crystal; case; functional; remark; H-N ICOHP (avg.), added H attached to 1 N [eV]; ICOBI-derived mean bond order of H–N bonds formed by added H having 1 N in the first coordination shell
AlN(10-10), with one OH on each top Al and one H on each top N, after adsorbing 2.2 HCl per nm²; 0.93 nm² cell; r2SCAN+rVV10; "a rebuilt layer, which a real surface needn't reach; from a provisional projection; the starting surface has a lower form"; -9.17; 0.80
HCl-covered GaN(10-10) (1.0 HCl/nm², initially bare); 0.99 nm² cell; r2SCAN+rVV10; from a provisional projection; -8.63; 0.86
restructured amorphous Si3N4 surface bearing NH2 and NH following uptake of 6.9 HCl per nm²; 1.16 nm² cell; r2SCAN+rVV10; "a rebuilt layer, which a real surface needn't reach; from a provisional projection; one patch of a glass that a learned potential made"; -8.42; 0.79